compound & case & theory & remark & ΔEB(As 3d) relative to the perfect crystal (initial state, mean of 6 atoms 2.8 Å from the defect centre) [eV] \\
\hline
GaAs & Ru at an interstitial site, in the q = +2 charge state & r2SCAN meta-GGA & such values missed their lab check; one k-point can split like atoms by about 0.3 eV & 0.73 \\